Simulation summary

- La-doped Pbcn HfO2 with 6.25% of the cation sites substituted, charge-compensating vacancies on 1.56% of the O sites and additional uncompensated vacancies on 3.12% of the O sites, fully relaxed, single Hf30La2O61 SQS: r²SCAN+rVV10 (remark: not checked against measurements; an electronic state is unsure) energy relative to the polar Pca21 phase 80.3 meV per formula unit
- P42/nmc tetragonal Hf0.5Zr0.5O2, Tb on 18.8% of cation sites, compensating O vacancies on 4.69% of O sites, fully relaxed, single Hf13Zr13Tb6O61 SQS: r2SCAN (remark: the same calculation in r2SCAN+rVV10 missed its lab check; the polar phase is strongly distorted; a more distorted form of the stress-free polar phase is lower; the tetragonal cell is distorted, and is tetragonal only on average; nearer to cubic than to tetragonal) energy relative to the polar Pca21 phase -71.1 meV per formula unit
- antipolar orthorhombic ZrO2 (space group Pbca) with substitutional scandium at 6.25% of cation sites, charge-compensating vacancies at 1.56% of O sites and uncompensated vacancies at another 3.12% of O sites, fully relaxed, single Zr30Sc2O61 SQS: r²SCAN+rVV10 (remark: not checked against measurements) energy relative to the polar Pca21 phase -10.5 meV per formula unit
- Y/F co-doped o-Hf0.5Zr0.5O2 (nonpolar Pbcn, Y on 3.12% of cation sites, F on 1.56% of anion sites), fully relaxed, single Zr16Hf15YO63F SQS: r2SCAN (remark: not checked against measurements) energy relative to the polar Pca21 phase 53.1 meV per formula unit
- nitrogen- and fluorine-codoped monoclinic ZrO2, space group P21/c, with N on 1.56% and F on 1.56% of anion sites, Zr32O62NF supercell, cell shape and volume relaxed to zero stress: r2SCAN (remark: not checked against measurements) energy relative to the polar Pca21 phase -52.4 meV per formula unit
- Tb-doped antipolar orthorhombic Pbca Hf0.5Zr0.5O2 with 6.25% Tb on the cation sites and 1.56% charge-compensating O vacancies on the O sites, fully relaxed, single Hf15Zr15Tb2O63 SQS: HSE06 on r²SCAN+rVV10 geometries (remark: not checked against measurements) energy relative to the polar Pca21 phase -6.2 meV per formula unit
- vacancy-compensated Sc-doped Hf0.25Zr0.75O2 (monoclinic, P21/c) with 6.25% Sc on cation sites and 1.56% vacancies on O sites, fully relaxed, single Zr23Hf7Sc2O63 SQS: PBEsol (remark: not checked against measurements) energy relative to the polar Pca21 phase -54.6 meV per formula unit
- antipolar o-HfO2 (Pbca) doped with 3.12 cat.% Al and with H on 1.56% of the anion sites, fully relaxed, single Hf31AlO63H SQS: LDA (remark: not checked against measurements) energy relative to the polar Pca21 phase -12.2 meV per formula unit
- antipolar orthorhombic (Pbca) Hf0.75Zr0.25O2 with Ti on 3.12% of the cation sites, stress-free, one quasi-random Hf23Zr8TiO64 cell: LDA (remark: not checked against measurements) energy relative to the polar Pca21 phase -17.2 meV per formula unit
- P42/nmc tetragonal Hf0.75Zr0.25O2, Ga on 6.25% of cation sites, compensating O vacancies on 1.56% of O sites, fully relaxed, single Hf23Zr7Ga2O63 SQS: HSE06 on r²SCAN+rVV10 geometries (remark: the same calculation in r2SCAN+rVV10 missed its lab check; the tetragonal cell is distorted, and is tetragonal only on average) energy relative to the polar Pca21 phase 20.5 meV per formula unit
- monoclinic P21/c Hf0.5Zr0.5O2 co-doped with Mg (6.25%) and Nb (12.5%) on the cation sublattice, fully relaxed, single Hf13Zr13Nb4Mg2O64 SQS: HSE06 on r²SCAN+rVV10 geometries (remark: not checked against measurements) energy relative to the polar Pca21 phase -77.9 meV per formula unit
- non-polar orthorhombic (Pbcn) ZrO2 with Se on 3.12% of the anion sites, Zr32O62Se2 supercell, cell shape and volume relaxed to zero stress: r²SCAN+rVV10 (remark: not checked against measurements) energy relative to the polar Pca21 phase 67.4 meV per formula unit
- P21/c-phase HfO2 with 12.5% of cation sites Al, 6.25% of cation sites Si and 3.12% of O sites vacant to compensate charge, fully relaxed, single Hf26Al4Si2O62 SQS: r²SCAN+rVV10 (remark: not checked against measurements) energy relative to the polar Pca21 phase -77.9 meV per formula unit
- Mg-doped antipolar orthorhombic Pbca Hf0.75Zr0.25O2 with 6.25% Mg on the cation sites and 3.12% charge-compensating O vacancies on the O sites, fully relaxed, single Hf23Zr7Mg2O62 SQS: r²SCAN+rVV10 (remark: not checked against measurements) energy relative to the polar Pca21 phase -17.3 meV per formula unit
- monoclinic (P21/c) Hf0.5Zr0.5O2 with Mg on 3.12% of the cation sites, compensating vacancies on 1.56% of the O sites and uncompensated vacancies on 1.56% of the O sites, stress-free, one quasi-random Zr16Hf15MgO62 cell: r2SCAN (remark: not checked against measurements) energy relative to the polar Pca21 phase -47.3 meV per formula unit
- P42/nmc tetragonal Hf0.5Zr0.5O2, Li on 6.25% of cation sites, compensating O vacancies on 4.69% of O sites, fully relaxed, single Hf15Zr15Li2O61 SQS: PBEsol (remark: the same calculation in r2SCAN+rVV10 missed its lab check; the polar phase is strongly distorted; the tetragonal cell is distorted, and is tetragonal only on average; nearer to cubic than to tetragonal) energy relative to the polar Pca21 phase -30.6 meV per formula unit
- monoclinic P21/c HfO2 co-doped with Si (3.12%) and Sn (3.12%) on the cation sublattice, fully relaxed, single Hf30SiSnO64 SQS: PBEsol (remark: not checked against measurements) energy relative to the polar Pca21 phase -55.2 meV per formula unit